Simulation summary

Q: What does r2SCAN+rVV10 give for rhombohedral ordered Sn0.5Si1.5O3 (space group R3) (constrained to the SnGe3O6 lattice)?
A: The mean distance to the nearest neighbour is 1.879 Å and the mean distance from the Si site to its first shell of neighbours is 1.874 Å.

Task: estimate the r2SCAN result for monoclinic Na2SO3 (sodium sulfite) (space group P21/c) (constrained to the Ag2SO3 lattice).
Answer: mean distance to the nearest neighbour 1.772 Å and mean distance from the Na site to its 4 nearest neighbours 2.337 Å